Calculated properties

Sr6Rh2Pt (P-31m) by r²SCAN -> d_NN(Sr–Rh) 2.96 Å, d_NN(Sr–Pt) 3.06 Å
K2NpW3O12 (R-3m) by r²SCAN+U -> E_form -2.45 eV per atom
KCaCrBr6 (P-31c) by r²SCAN+U+rVV10 shifted to the HSE06 gap -> direct-transition absorption onset at α = 1 × 10⁴ cm⁻¹ 3.35 eV, calculated onset energy in excess of the band gap E_g 0.02 eV, direct-transition absorption onset at α = 10 × 10⁴ cm⁻¹ 3.51 eV, direct absorption coefficient at 589 nm 0.00 per μm, theoretical maximum power conversion efficiency of a 0.5 μm thick solar cell from direct absorption 2.0 %
CsK2RhCl6 (Pmmn) by r²SCAN+rVV10 -> V_zz at the Cs nucleus -5.35 ×10²¹ V/m², η of the EFG at Cs 0.96, unsigned quadrupole coupling constant (QCC) of Cs 0.443 MHz, maximum cesium nuclear quadrupole resonance (NQR) frequency 0.086 MHz, V_zz at the K nucleus 1.25 ×10²¹ V/m², η of the EFG at K 0.74